r²SCAN+rVV10 gives interstitial Mo in BiSbTe3 [P2/m] (an ordered alloy) a Bader charge of the Mo atom (defect charge +3) of 0.89 e, a Bader charge of the Mo atom (defect charge +1) of 0.69 e and a Bader charge of the Mo atom (defect charge 0) of 0.60 e.
HSE gives a Ca atom occupying a Ge lattice site in zinc-blende GeSi [F-43m, #216] (using elemental reference phases for the atomic chemical potentials) (remark: not converged with the cell's size; not checked against measurements) a formation energy with Fermi level at valence band top (charge +1) of 3.10 eV.
HSE06 on r²SCAN geometries gives an O atom (of a hydroxyl; neighbours Ga at 1.87 Å (which has 5 O), In at 2.16 Å (6 O); H at 0.994 Å; 0.99 Å from the defect) at interstitial H (charge -1; as a hydroxyl; nearest metals Ga at 2.4 Å, In at 2.6 Å, Ga at 2.8 Å, In at 3.0 Å and In at 3.1 Å) in amorphous oxide of In and Ga in the atomic ratio 2:1 (remark: such values missed their lab check; a learned potential made the glass; metals trap two of the electrons, and in HSE06 such forms are almost never as stable as charge +1) a quadrupole coupling C_Q of ¹⁷O of -5.04 MHz and a field-gradient asymmetry η of 0.88.
r²SCAN on r²SCAN+rVV10 geometries gives a C atom (in C8H20N2OTa; bonded to N and 3 C) of the adsorbed product of the step O-Ta(NtBu)(NEt2)2* + H2O → O-Ta(NtBu)(NEt2)(OH)* + HNEt2 (earlier: Ta(NtBu)(NEt2)3 binds at O-H and loses NEt2 as HNEt2) on hydroxylated hexagonal La2O3(0001), with 10.0 OH per nm² (coverage 0.83 per nm²) (remark: one of several forms of this termination; the surface is metastable, as it has a lower form; the product may have lower forms; a little less sure, as it converged slowly) a Bader charge of C (with the core hole, counting its charge) of -0.62 e and an adsorbate's gain of Bader electrons with the core hole (which overstates the charge transfer) of 0.15.
rev-vdW-DF2 gives the surface reaction NH3* + I* ⟶ NH2* + HI* on the Co/Si-terminated CoSi2(110) slab a N-H distance in the transition state (breaking bond) of 2.17 Å, a H-I distance in the transition state (forming bond) of 1.66 Å, a magnitude of the transition state's imaginary frequency (rigid slab) of 93 cm-1, a net Bader charge on the adsorbate in the transition state of -0.58 e and a zero-point correction to the forward barrier of -0.19 eV.
PBEsol ΔSCF on r²SCAN+rVV10 geometries gives a surface Co atom (bonded to 9 Co, and to 2 C of the adsorbate; 0.1 Å above the adsorbate-free surface's top heavy atom) beside intact adsorbed CoCp2 on clean (0001) surface of cobalt (θ = 1.19 nm⁻²) (remark: its lab check passed, but had no case like this; partly dissociated, with a bond stretched by over 18%; at best metastable, as a reacted form is lower; about the mean of a spin-split line) a core-level Co 2p3/2 binding-energy shift (relative to the substrate's own line) of -0.20 eV.
PW6B95-D3(BJ)//ωB97X-D3(BJ) gives the gas-phase protolysis Mo((CH3)3CN)2(N(CH3)2)2 + HI → Mo((CH3)3CN)2(N(CH3)2)I + HN(CH3)2 (remark: the same calculation in ωB97M-V missed its lab check on transition metals' reaction enthalpies) a reaction enthalpy at 298 K of -91.2 kJ/mol.
r²SCAN predicts that a B interstitial defect in trimolybdenum silicide [Pm-3n, #223] (other low-energy B position, 5 Mo + 2 Si coordination, distance to nearest ideal Mo site 1.51 Å) (remark: rough, from a coarse k-mesh) has a relaxation volume of 10.2 Å³.
LAK on r²SCAN geometries gives an O atom (bonded to 3 Ga; 3.22 Å from the defect) at an O vacancy (charge 0; the missing O was bonded to 4 Ga; nearest metals Ga at 1.2 Å, Ga at 1.7 Å, Ga at 2.2 Å, Ga at 2.5 Å and Ga at 3.5 Å) in amorphous Ga2O3 (remark: such values missed their lab check; a learned potential made the glass; the sign means little, as η is near 1) a quadrupole coupling C_Q of ¹⁷O of 4.92 MHz.
rev-vdW-DF2 gives the reaction H2* → 2 H* on Si-terminated PtSi(011) (axes b < a < c) precovered with 5.1 H per nm² (1.58 nm² cell) (remark: this method missed its lab check on clean surfaces' barriers) an activation barrier from the adsorbed reactant of 0.73 eV, a reverse activation barrier from the separately adsorbed products of 0.55 eV, an energy of the transition state relative to the gas-phase reactant of 0.66 eV and an energy of the transition state less that on the clean surface, both relative to the gas of 0.29 eV.
PBE0-D3(BJ)/SMD//B3LYP-D4 with no outer waters predicts that the aqueous conversion of [Sr(C3H2O4)(H2O)7] (square antiprismatic, singlet, ligand bound by 1 carboxyl O) to [Sr(C3H2O4)(H2O)6] (square antiprismatic, singlet, ligand bound by 2 carboxyl O) (balanced by liquid water; ligand, in any protonation state: malonate) (remark: not checked against measurements) has a standard Gibbs energy change at 25 °C of 2.2 kJ/mol.
GGA-PBEsol predicts that the band of the umbrella of CH3 bonded to Si (one mode per cell) at the reacting site after the step SiH3CH3(g) → SiH3* + CH3* (at the two atoms of one dimer (bare Si and bare Ge)) on otherwise H-covered Si(001)-2×1 (2.4 nm² cell) (remark: not checked against measurements; the product may have lower forms) has an infrared intensity (per cell, field normal to the surface) of 7.5 km/mol.
binary-encounter-Bethe (BEB) theory on Hartree-Fock orbitals with an ωB97M-V threshold gives gaseous SbS (name: antimony monosulfide) (remark: this method missed its lab check) a peak total electron-impact ionization cross section of 8.79 Å².
r²SCAN+rVV10 predicts that Mg/Sn co-doped zinc-blende GaN (16.7% Mg and 16.7% Sn, as fractions of cation sites) (zero stress, one Ga32Mg8Sn8N48 special quasirandom structure (SQS)) (remark: not checked against measurements) has an energy relative to the wurtzite phase of 3.5 meV per formula unit.
r²SCAN ΔSCF on r²SCAN+rVV10 geometries gives a C atom (in a molecule with no bond to the surface; bonded to N and 3 C) of intact adsorbed tBuNH2 on SiO2 (amorphous, 4.1 surface OH per nm²) (θ = 0.69 nm⁻²) (remark: not checked against measurements; one small patch, and a learned potential made the glass; the surface is metastable, as it has a lower form; at best metastable, as a reacted form is lower) a core-level C 1s binding-energy shift (relative to C bonded to N and 3 C in gaseous tBuNH2) of -0.03 eV, an initial-state part of the C 1s shift (relative to C bonded to N and 3 C in gaseous tBuNH2) of 0.69 eV and a final-state (screening) part of the C 1s shift (relative to C bonded to N and 3 C in gaseous tBuNH2) of -0.72 eV.
r²SCAN predicts that a complex of the O vacancy and a H interstitial defect in HZO [Pc, #7] (O site, 2 Hf + 2 Zr neighbours at a mean 2.19 Å, net moment 1 μB at charge 0 and 0 μB at charge -1, metastable form at charge 0) (remark: one charge is never the lowest (negative U); such energies were too low in their lab check) has a vertical photoionization energy (electron release from charge -1) of 1.46 eV.